DFT results

According to r2SCAN+U+rVV10, RbPbMn2Cl8 in P-3, #147 has a principal component of the electric field gradient at the rubidium site of 1.42 ×10²¹ V/m², an electric field gradient asymmetry η at the rubidium nucleus of 0.00, a Rb quadrupolar coupling constant C_Q (absolute value) of 4.60 MHz, a highest zero-field quadrupole resonance frequency of the Rb nuclei of 2.30 MHz, a principal component of the electric field gradient at the lead site of -5.17 ×10²¹ V/m² and an electric field gradient asymmetry η at the lead nucleus of 0.00.
According to r2SCAN+U, KMoF6 in Immm has a principal component of the electric field gradient at the potassium site of -0.65 ×10²¹ V/m², an electric field gradient asymmetry η at the potassium nucleus of 0.33, a K quadrupolar coupling constant C_Q (absolute value) of 0.942 MHz, a highest zero-field quadrupole resonance frequency of the K nuclei of 0.479 MHz, a principal component of the electric field gradient at the molybdenum site of 17.5 ×10²¹ V/m² and an electric field gradient asymmetry η at the molybdenum nucleus of 0.06.
At the DFT-r2SCAN level, Sr2MgPt4Si3 in P-4m2, #115 shows a principal component of the electric field gradient at the strontium site of 2.90 ×10²¹ V/m², an electric field gradient asymmetry η at the strontium nucleus of 0.66, a Sr quadrupolar coupling constant C_Q (absolute value) of 21.4 MHz, a highest zero-field quadrupole resonance frequency of the Sr nuclei of 3.44 MHz, a principal component of the electric field gradient at the magnesium site of 1.09 ×10²¹ V/m² and an electric field gradient asymmetry η at the magnesium nucleus of 0.00.
At the DFT-r2SCAN level, Hf2TaNi in P4/mmm shows a principal component of the electric field gradient at the hafnium site of -3.73 ×10²¹ V/m², an electric field gradient asymmetry η at the hafnium nucleus of 0.00, a Hf quadrupolar coupling constant C_Q (absolute value) of 304 MHz, a highest zero-field quadrupole resonance frequency of the Hf nuclei of 65.2 MHz, a principal component of the electric field gradient at the tantalum site of -1.81 ×10²¹ V/m² and an electric field gradient asymmetry η at the tantalum nucleus of 0.00.
At the DFT-r2SCAN level, LaAgW2O8 in P-1, #2 shows a principal component of the electric field gradient at the silver site of 13.5 ×10²¹ V/m², an electric field gradient asymmetry η at the silver nucleus of 0.82, a principal component of the electric field gradient at the lanthanum site of 18.4 ×10²¹ V/m², an electric field gradient asymmetry η at the lanthanum nucleus of 0.51, a La quadrupolar coupling constant C_Q (absolute value) of 91.7 MHz and a highest zero-field quadrupole resonance frequency of the La nuclei of 19.1 MHz.
At the DFT-r2SCAN level, YNiAl4 in Pmma shows a principal component of the electric field gradient at the yttrium site of 5.21 ×10²¹ V/m², an electric field gradient asymmetry η at the yttrium nucleus of 0.13, a principal component of the electric field gradient at the nickel site of 2.16 ×10²¹ V/m², an electric field gradient asymmetry η at the nickel nucleus of 0.03, a Ni quadrupolar coupling constant C_Q (absolute value) of 8.46 MHz and a highest zero-field quadrupole resonance frequency of the Ni nuclei of 4.23 MHz.
At the DFT-r2SCAN level, YAm2O6 in Immm, #71 shows a principal component of the electric field gradient at the yttrium site of -0.45 ×10²¹ V/m² and an electric field gradient asymmetry η at the yttrium nucleus of 0.93.
At the DFT-r2SCAN level, Ca3Au9Ga2 in Pnnm, #58 shows a principal component of the electric field gradient at the gallium site of -4.12 ×10²¹ V/m², an electric field gradient asymmetry η at the gallium nucleus of 0.39, a Ga quadrupolar coupling constant C_Q (absolute value) of 17.1 MHz and a highest zero-field quadrupole resonance frequency of the Ga nuclei of 8.74 MHz.